## α-cristobalite SiO2(101) slab bearing 4.9 single silanols (≡Si-OH) per square nanometer of surface, band of the O-H stretch of weakly hydrogen-bonded OH bonded to Si (one mode per cell) at the reacting site before the step Ta-O-H* + HfCl4 → Ta-O-HfCl3* + HCl (earlier: TaCl5 binds at O-H and loses Cl as HCl, then H2O replaces the grafted group's Cl with OH, releasing HCl (four times)), cell covering 1.6 square nanometres
r²SCAN+rVV10 results
remark: such values missed their lab check in r2SCAN+rVV10; rough for a hydrogen-bonded group
anharmonic wavenumber (Morse estimate): 3483 cm-1